La3Cr2N6 (I4/mmm), compare: mixture | LDA against the same mixture relaxed again | LDA energy relative to the mixture of competing phases: -8 meV atom⁻¹
As2Se3Y4 (P-3m1), Cl substitutional on Se | the study of a defect (r2SCAN+rVV10, against HSE06's band edges) | defect formation energy (DFE) with E_F at the center of the band gap, under defect-favoring growth conditions: -0.78 eV
BLiS4Zn2 (I-4) | HSE06 | net magnetization: 0.00 Bohr magnetons per atom
Al2Fe2Os2TiW (I-42d) | r2SCAN | ρ: 12.13 g/cm³ | signed distance to the hull of all other phases (positive above): 51 meV atom⁻¹ | cohesive energy: 6.07 eV/atom
LiMgMnIn13GaAs16 (P1) | r2SCAN+rVV10 | ρ: 5.38 g/cm³ | signed distance to the hull of all other phases (positive above): 53 meV atom⁻¹ | cohesive energy: 3.19 eV/atom | D(E_F): 0.10 per eV per atom
Ba2La5MgGa12 (R-3m) | r2SCAN+rVV10 | modulus of rigidity (G): 37 GPa | Young's modulus (Y): 89 GPa
Nb2MoGe2 (P4/mbm) | r2SCAN | E_f: -0.34 eV/atom
Er2Pt9Ga3 (C2/c), (010) surface | r2SCAN | surface energy: 1.54 J m⁻²
SiTe (R3m) | rev-vdW-DF2 | mean atomic volume: 25.2 Å³ per atom
Ni2GaO4 (Fd-3m) | r2SCAN | E_f: -1.48 eV/atom
Li8Ag32AuF39 (P4) | r2SCAN | mean atomic volume: 13.1 Å³ per atom
Al2CuN4P (I-4) | r2SCAN | modulus of rigidity (G): 125 GPa | Young's modulus (Y): 315 GPa
Lu4O35SeTa12 (Cm) | r2SCAN | ρ: 9.09 g/cm³ | signed distance to the hull of all other phases (positive above): 42 meV atom⁻¹ | cohesive energy: 7.32 eV/atom
KVN2 (I-42d) | r2SCAN+rVV10 | net magnetization: 0.00 Bohr magnetons per atom
Ta12MoO33 (C2) | HSE06 | calculated min. direct gap: 4.17 eV | bandgap calculated with spin–orbit coupling (SOC): 3.80 eV | ρ: 7.32 g/cm³ | signed distance to the hull of all other phases (positive above): -19 meV atom⁻¹
B2Ba2C3Ca3N4 (Fmmm) | r2SCAN | net magnetization: 0.00 Bohr magnetons per atom